reduced-density amorphous InGaZnO4 (ρ = 5.53 g cm⁻³), O atom (bonded to 2 Ga and 2 Zn; to 2 Ga and 1 Zn without the defect; 3.19 Å from the defect) at an O vacancy (charge 0; the missing O was bonded to 1 In and 2 Ga; nearest metals Ga at 1.6 Å, In at 1.7 Å, Ga at 2.5 Å, Zn at 3.0 Å and Ga at 3.5 Å) by DFT (r2SCAN) (remark: such values missed their lab check; a learned potential made the glass) → quadrupole coupling C_Q of ¹⁷O 3.75 MHz, field-gradient asymmetry η 0.56
amorphous In-Ga-Zn oxide (In:Ga:Zn = 2:1:1), O atom (bonded to 2 In and 1 Ga; 3.96 Å from the defect) at an O vacancy holding one H (charge +1; as H on metal; the missing O was bonded to 2 In and 1 Ga; nearest metals In at 2.1 Å, In at 2.4 Å, Zn at 2.6 Å, Ga at 2.7 Å and Zn at 3.1 Å) by DFT (r2SCAN) (remark: such values missed their lab check; a learned potential made the glass) → quadrupole coupling C_Q of ¹⁷O 5.04 MHz, field-gradient asymmetry η 0.53